r²SCAN+rVV10 predicts that Pn-3m SiC2N4(100) on P4/nmm BaHI(001) has a work of separation W_sep of 0.53 J m-2, a shortest interatomic distance across the interface of 2.64 angstrom and an interface dipole barrier of 1.59 eV. r²SCAN+rVV10 predicts that a film of cubic Y2O3(110) on antiperovskite Sr3BiN(110) has a work of separation W_sep of 0.92 J m-2, a shortest interatomic distance across the interface of 2.39 angstrom and an interface dipole barrier of -0.35 eV. r²SCAN+rVV10 gives a film of rhombohedral RbTbSe2(10-14) on rhombohedral KHoS2(10-11) a work of separation W_sep of 0.38 J m-2, a shortest interatomic distance across the interface of 2.94 angstrom and an interface dipole barrier of 0.41 eV. r²SCAN+rVV10 predicts that a film of cubic Mo3Ga(100) on orthorhombic GeS(001) (remark: this method failed a lab check: work of separation) has a work of separation W_sep of 2.51 J m-2.